Within r²SCAN+rVV10, the reaction Na-O + H2 → Na-H + H-O of one molecule with one Na-O bond in amorphous Na2Si2O5 (at one 2.34 Å bond picked for a low transition state and for a low product, with the attacked Na bonded to 4 O, and the leaving O to 1 Si and 3 Na at angles of 101°, 104° and 135° to the bond, before the molecule comes) (remark: a learned potential made the glass) is found to have a Bader charge on the attacked Na atom of 0.89 e and a leaving O Bader charge of -1.63 e.
Within DFT (r2SCAN), an ordered substitutional alloy with Mg occupying 1/16 of the Cu sites in copper (space group Fm-3m) (Cu15Mg (neutral, Im-3m), loaded in tension along [110] with the transverse and shear stresses relaxed) is found to have a stored elastic energy at 1% elongation of 0.5 meV atom⁻¹, a stored elastic energy at 2.5% elongation of 2.8 meV atom⁻¹, a stored elastic energy at 5% elongation of 9.3 meV atom⁻¹, a stored elastic energy at 6.2% elongation of 13.2 meV atom⁻¹, a stored elastic energy at 7% elongation of 15.5 meV atom⁻¹ and a stored elastic energy at 7.5% elongation of 17.2 meV atom⁻¹.